According to revTPSS, BaCaVO4 in No. 107 (remark: doubtful: it includes the strain energy of another functional's geometry) has a formation energy per atom of -2.72 eV/atom.

According to PBEsol, Ti2TaCo6Al3 in Pmm2 (+1% biaxial strain in the (001) plane) has a net magnetization of 0.04 Bohr magnetons per atom.

At the TPSS level, Ga6N3P2As in No. 156 (remark: doubtful: it includes the strain energy of another functional's geometry) shows a formation energy per atom of -0.17 eV/atom.

At the PBE level, SrMg2As2 in No. 164 shows a lowest optical phonon frequency at Γ (imaginary shown as negative) of 103.5 cm⁻¹, an ε∞ (isotropic average) of 8.853 and a long-wavelength index of refraction (isotropic average) of 2.975.

According to MACE-MPA-0 (machine-learned potential), Ag2Ga2TeSe3 in No. 42 (remark: without LO-TO splitting) has a top zone-centre optical mode of 217 cm⁻¹.

At the TPSS level, WZr2SnS8 in C2/m (remark: doubtful: it includes the strain energy of another functional's geometry) shows a formation energy per atom of -0.96 eV/atom.

According to HSE06, NiHfO3 in R-3 has a net magnetization of 0.40 Bohr magnetons per atom.

At the PBEsol level, Pb2ZrTiO6 in No. 107 ((001) biaxial strain, ε∥ = +2%, ε⊥ = 0) shows a hole effective mass (harmonic mean over directions) of 0.548 m_0, an E_strain of 10.28 meV atom⁻¹ and a mean in-plane stress (negative in compression) of 6.198 GPa.